Computed values

The (11-20) surface of CsZnAs (space group P-6m2) (8.4 Å film) was studied in HSE, where its theoretical direct band gap equals 1.816 eV. A two-dimensional structure of ordered W$_{0.5}$Mo$_{0.5}$STe (space group Pm) (3 ML) was studied in r2SCAN+rVV10, where its energy of cleavage equals 0.2 J/m². cubic K2LaRuO6 (space group Fm-3m) was studied in SG4, where its DOS within ~0.4 eV of E$_{F}$ equals 0.474 states/eV per atom. A Cl dopant on a F site in AgTeF$_{6}$ (space group P-31c) (substitution level 1/24) was studied in GGA-PBEsol, where its DOS within ~0.4 eV of E$_{F}$ equals 0.202 states/eV per atom. Within r²SCAN, ordered Pt$_{3}$Al$_{0.75}$Ga$_{0.25}$ (space group P-42m) is found to have a D$_{calc}$ of 17.44 g cm⁻³, an average nearest-neighbour interatomic distance of 2.597 Å, a cell parameter a of 5.486 Å, a unit-cell edge length c of 7.884 Å, a mean separation ⟨d⟩ between aluminum and its 12 closest neighbors of 2.762 Å and a mean separation ⟨d⟩ between gallium and its 12 closest neighbors of 2.771 Å. A neutral Tl monovacancy in Tl$_{2}$Hg$_{3}$Se$_{4}$ (space group C2/c) (36-atom cell, chemical potentials of the pure elements) was studied in r²SCAN, where its E$_{f}$ equals 1.8 eV. Within GGA-PBEsol, the (110) surface of La5AgZn4 (space group P4/mmm) (5.3 Å film) (remark: doubtful: the cells may differ in a second way, such as a distortion that only some of them made, so their differences needn't come from the stated change) is found to have a surface energy γ of 0.9 J/m². Within r²SCAN, Au$_{3}$Ag$_{2}$In$_{2}$ (space group P-1) is found to have a V/N of 19 Å³ per atom. Within MACE-MPA-0 (machine-learned potential), a Ga dopant on a Zn site (next to 8 Mg and 4 Zn) in ordered Mg$_{0.625}$Zn$_{0.375}$ (space group C2/m) (substitution level 1/12) is found to have a substitution energy of -0.1 eV. Within r²SCAN, the (100) surface of Zr3CP (space group Cmcm) (3.4 Å film) is found to have a DOS within ~0.2 eV of E$_{F}$ of 0.976 states/eV per atom. Within HSE06+D3, InSb$_{3}$S$_{2}$Te$_{4}$ (space group Pm) (remark: doubtful: the cells may differ in a second way, such as a distortion that only some of them made, so their differences needn't come from the stated change) is found to have a cell parameter a of 7.198 Å, a cell length b of 4.121 Å, a unit-cell edge length c of 10.44 Å, a D$_{calc}$ of 5.793 g cm⁻³, an average nearest-neighbour interatomic distance of 2.735 Å and a conventional unit cell angle β of 102.4 °. The (11-20) surface of BaRh2Zn (space group R3m) (10.9 Å film) was studied in r²SCAN, where its surface energy γ equals 1.2 J/m². the Zr$_{5}$NO$_{2}$ (100) surface (space group C2/c) (10.1 Å slab) was studied in GGA-PBEsol, where its work function Φ equals 3.2 eV. Within r2SCAN+D3(BJ)+SOC, Ca2Pt2SiGe (space group P21) is found to have a DOS within ~0.4 eV of E$_{F}$ of 0.256 states/eV per atom and a mixing energy relative to CaPtSi and CaPtGe in the P213 structure of -3.833 meV per atom. Within GGA-PBEsol, Ti$_{2}$Ag$_{3}$AuGa$_{2}$ (space group P4mm) is found to have a total magnetic moment per atom of 0.2 μB/atom. the ScAgSe$_{2}$ (001) surface (space group P2$_{1}$2$_{1}$2$_{1}$) (13.1 Å slab) was studied in LDA, where its EA equals 5.4 eV. Within r2SCAN+rVV10, YFeC (space group P4$_{2}$/mmc) is found to have a DOS within ~0.4 eV of E$_{F}$ of 0.641 states/eV per atom, a spin polarisation near the Fermi level of -44.88 % and a largest on-site spin moment of 1.885 μ_B. A neutral Fe monovacancy in K$_{2}$FeGeTe$_{4}$ (space group I-42m) (32-atom simulation cell) was studied in HSE, where its total spin magnetic moment of the cell equals 14 μ_B and its largest on-site spin moment equals 3.752 μ_B. Co on a lattice site (site 1 of 2) in graphite (carbon) (space group P6$_{3}$/mmc) (3.57% Co-doped) was studied in HSE (remark: doubtful), where its total spin magnetic moment of the cell equals 0.500 μ_B and its largest on-site spin moment equals 0.077 μ_B. Within r²SCAN, ScZrTi$_{2}$P$_{2}$ (space group I4mm) is found to have a DOS within ~0.4 eV of E$_{F}$ of 0.698 states/eV per atom. Mn2CoS5O (space group Cm) was studied in r2SCAN+rVV10, where its DOS within ~0.4 eV of E$_{F}$ equals 0.452 states/eV per atom, its spin polarisation near the Fermi level equals 40.82 %, its largest on-site spin moment equals 2.991 μ_B and its mixing energy relative to Mn$_{2}$CoO$_{6}$ and Mn$_{2}$CoS$_{6}$ in the C2/m structure equals 76.73 meV per atom. A neutral H interstitial defect in CsLaPbF$_{6}$ (space group P3) (27-atom cell, chemical potentials of the pure elements) was studied in LDA (remark: doubtful), where its E$_{f}$ equals 1.9 eV. Within Stillinger-Weber (force field), ordered Hg$_{0.25}$Zn$_{0.75}$S$_{0.25}$Te$_{0.75}$ (space group P3m1) is found to have an elastic stiffness constant C$_{44}$ of 20.36 GPa, a ν (Hill average) of 0.345, a longitudinal sound speed in the polycrystalline material of 3.865 km s⁻¹, a transverse acoustic velocity v$_{T}$ in polycrystalline form of 1.881 km s⁻¹ and a Debye temperature Θ$_{D}$ from the average sound velocity of 209.5 K. Neutral Ir on the Ti site in Ti$_{2}$IrAl$_{3}$ (space group P6$_{3}$/mmc) (36-atom cell, chemical potentials of the pure elements) was studied in SOGGA, where its E$_{f}$ equals -0.2 eV.